NaCl-type NpSe; r2SCAN+rVV10; average QTAIM charge of Np: 1.47 e; average QTAIM charge of Se: -1.47 e
K2Mo2O7 (P-1, triclinic); DFT (r2SCAN); electron effective mass m* along a direction tilted 22° from the reciprocal axis b*: 3.9 m₀; electron effective mass at 19° from [1−1−1]: 5.8 m₀
PtCu4Zn4 (I4/mmm); DFT (r2SCAN); free-carrier plasma frequency: 7.57 eV; root-mean-square Fermi velocity: 9.59 ×10⁵ m/s; product of resistivity and mean free path: 8.58 ×10⁻¹⁶ Ω m²; min. plasma freq.: 7.42 eV; largest principal plasma frequency: 7.86 eV; ρλ product along the best axis: 8.35 ×10⁻¹⁶ Ω m²
La3SbSe2 (P-3m1); r2SCAN+rVV10; imaginary part of the dielectric constant due to interband transitions at 3 eV: 6.0; imaginary part of the dielectric constant due to interband transitions at 5 eV: 6.2
MgFe4Ge6 (I-42m, tetragonal); DFT (r2SCAN); average QTAIM charge of Mg: 1.60 e; average QTAIM charge of Fe: -0.15 e; average QTAIM charge of Ge: -0.16 e
Y2Rh4AlGe3 (P-4m2); DFT (r2SCAN); average QTAIM charge of Y: 1.80 e; average QTAIM charge of Rh: -1.29 e; average QTAIM charge of Al: 1.74 e; average QTAIM charge of Ge: -0.07 e
Li3CuAt4 (I-42m, tetragonal); r2SCAN+rVV10; CBM effective mass: 0.23 m₀
Nb2MoRu (P4/mmm, tetragonal); DFT (r2SCAN); free-carrier plasma frequency: 4.25 eV; root-mean-square Fermi velocity: 5.49 ×10⁵ m/s; product of resistivity and mean free path: 16.4 ×10⁻¹⁶ Ω m²; min. plasma freq.: 4.01 eV; largest principal plasma frequency: 4.36 eV; ρλ product along the best axis: 15.9 ×10⁻¹⁶ Ω m²